DFT results

compound; symmetry; case; method; result
Ag; Fm-3m; -0.75% biaxial strain in the (111) plane; MS-PBEl; "DOS near EF (about ±0.2 eV) 0.261 states/eV per atom; mean Fermi speed 14.38 10⁵ m/s"
TiSe3; Cmcm; -; rev-vdW-DF2; DOS near EF (about ±0.2 eV) 0.242 states/eV per atom